{"compound": "Tl-doped 4H-SiC (P6₃mc, 1.3×10²¹ cm⁻³, 2.78% of C sites substituted)", "system": "r2SCAN cell dimensions of the dopant-free crystal, periodic neutral dopants, h site 4-fold coordinated by Si, local point group 3m, spin-orbit effects excluded", "method": "LAK on r²SCAN geometries", "remark": "not checked against measurements; another form is close in energy, and other methods may prefer it", "calculated change in E_g with doping (host-like valence edge to host-like conduction edge) [eV]": 0.143}
{"compound": "non-crystalline In–Ga–Zn oxide with [In]:[Ga]:[Zn] = 1:3:6", "system": "In atom (bonded to 5 O at 2.07 to 2.34 Å), non-defective cell, melt-quench realization 7", "method": "r²SCAN with semicore states", "remark": "such values missed their lab check, which had only other elements; a learned potential made the glass", "quadrupole coupling constant C_Q of ¹¹⁵In [MHz]": 235}
{"compound": "wurtzite gallium nitride", "space_group": "P63mc, hexagonal", "system": "(S_N + Ca_Ga) complex, charge +1, spin 1/2, about Cs symmetry, nucleus: S with 3 Ga at 2.23 to 2.24 Å and 1 Ca at 2.53 Å, part of the defect, 3.55 Å from the atom with the most spin", "method": "DD-PBE0 on HSE06 geometries", "³³S NQCC [MHz]": 11.0, "atomic spin population (Voronoi partitioning) [electrons]": 0.004}
{"compound": "a-SiO2 terminated by OH at an areal density of 4.1 nm⁻²", "system": "band of the torsion of OH bonded to Si (one mode per cell) at the reacting site before the step O-H* + O-MoOCl3* → (O)2MoOCl2* + HCl (earlier: MoOCl4 binds at O-H and loses Cl as HCl), 1.5 nm² per periodic cell", "method": "PBEsol", "remark": "not checked against measurements; one small patch, and a learned potential made the glass; less sure, as it couples to atoms that were held", "absolute IR intensity A per cell (E-field perpendicular to the surface) [km/mol]": 11}